First-principles data

1. Sr2AlGe3 [Fmmm]: r2SCAN mean Bader effective charge Q_B of Sr 1.36 e, mean Bader effective charge Q_B of Al 1.07 e, mean Bader effective charge Q_B of Ge -1.26 e
2. Tl3Mn2I8 [C2/m]: r²SCAN+U+rVV10 minimum Mn–I interatomic distance 2.69 angstrom, minimum Tl–I interatomic distance 3.31 angstrom
3. Ca2AgSn [Fm-3m]: r2SCAN electron occupation of the 4d subshell per silver atom 9.9, occupied Ag 4d band centre relative to E_F -4.71 eV, electron occupation of the 5s subshell per tin atom 1.7, occupied Sn 5s band centre relative to E_F -7.09 eV, electron occupation of the 5p subshell per tin atom 4.2, occupied Sn 5p band centre relative to E_F -1.55 eV
4. ordered NiGa0.75Al0.25 [P4/mmm]: r2SCAN plasma energy 7.03 eV, root-mean-square Fermi velocity 7.49 ×10⁵ m/s, ρ·λ 7.57 ×10⁻¹⁶ Ω m², ħω_p,min 6.76 eV, maximum plasma frequency 7.17 eV, ρλ along the most favorable axis 7.31 ×10⁻¹⁶ Ω m²